DFT results

C8H9NO3 (space group P-1) by r2SCAN+rVV10 → calculated minimum direct energy gap 2.71 eV
Co3Tl2Br8 (space group C2/m) by hybrid DFT (HSE06) → calculated minimum direct energy gap 3.19 eV, calculated band gap in the presence of spin-orbit coupling 3.03 eV
C10H13NO (space group P21) by hybrid DFT (HSE06) → calculated minimum direct energy gap 4.92 eV, calculated band gap in the presence of spin-orbit coupling 4.92 eV
TcLiKCl6 (space group P-31c) by hybrid DFT (HSE06) → calculated minimum direct energy gap 3.33 eV
Nb3NpRb2O12 (space group R-3m) by hybrid DFT (HSE06) → calculated minimum direct energy gap 2.59 eV, calculated band gap in the presence of spin-orbit coupling 2.26 eV, calculated minimum vertical band gap in the presence of SOC 2.26 eV
TiBa2S4 (space group I4/mmm) by hybrid DFT (HSE06) → calculated minimum direct energy gap 0.82 eV, calculated band gap in the presence of spin-orbit coupling 0.63 eV, calculated minimum vertical band gap in the presence of SOC 0.78 eV
double perovskite barium lutetium tantalate by hybrid DFT (HSE06) → calculated minimum direct energy gap 5.05 eV, calculated band gap in the presence of spin-orbit coupling 4.96 eV, calculated minimum vertical band gap in the presence of SOC 4.96 eV
Rb3AcB2O6 (space group P-3m1) by hybrid DFT (HSE06) → calculated minimum direct energy gap 4.34 eV, calculated band gap in the presence of spin-orbit coupling 4.35 eV, calculated minimum vertical band gap in the presence of SOC 4.35 eV
SrV2O6 (space group C2/m) by hybrid DFT (HSE06) → calculated minimum direct energy gap 4.63 eV, calculated band gap in the presence of spin-orbit coupling 4.57 eV
nickel diselenite (space group Pbcn) by hybrid DFT (HSE06) → calculated minimum direct energy gap 4.05 eV
Al2AgNaTe4 (space group I-4) by hybrid DFT (HSE06) → calculated minimum direct energy gap 2.43 eV, calculated band gap in the presence of spin-orbit coupling 2.23 eV, calculated minimum vertical band gap in the presence of SOC 2.23 eV
RbBa2NpO5 (space group Immm) by hybrid DFT (HSE06) → calculated minimum direct energy gap 3.01 eV